## TaMo3 (Immm, No. 71)
BEEF-vdW results
density of states within about 0.4 eV of the Fermi level: 0.540 states/eV per atom

## Cd3PbSTe3 (P3m1, No. 156)
r2SCAN results
mean electron mass: 0.28 m_e

## ZnScS2 (R-3m, No. 166)
r2SCAN results
density: 4.130 g/cm³
mean distance to the nearest neighbour: 2.595 Å
lattice constant a: 3.583 Å
lattice constant c: 18.93 Å
mean distance from the Zn site to its 6 nearest neighbours: 2.589 Å

## BaSrLaRuO6 (R3, No. 146)
HSE06 results
remark: not the ground state
energy of formation: -2.4 eV/atom

## TiNbIn2 (P4/mmm, No. 123)
PBEsol results
energy of formation: -0.1 eV/atom

## wurtz-stannite MgCu2SiS4, under biaxial strain of -3.6% in the (010) plane
LDA results
energy relative to the unstrained cell: 20.12 meV/atom
mean in-plane stress, positive in tension: -4.904 GPa

## In4P3N (P-43m, No. 215)
PBEsol results
mean lattice thermal conductivity at 300 K: 27.23 W/(m K)
mean lattice thermal conductivity at 300 K with a single isotope of each element: 27.33 W/(m K)

## CaSn2Te3 (P-3m1, No. 164)
TM results
energy of formation: -0.7 eV/atom